At the DFT-PBEsol level, Mg2C (Fm-3m) shows a cell volume per atom of 13.3 Å³ per atom.
According to SevenNet-0 (machine-learned potential), LiBa2RuO6 (No. 225) has a cell volume per atom of 13.6 Å³ per atom.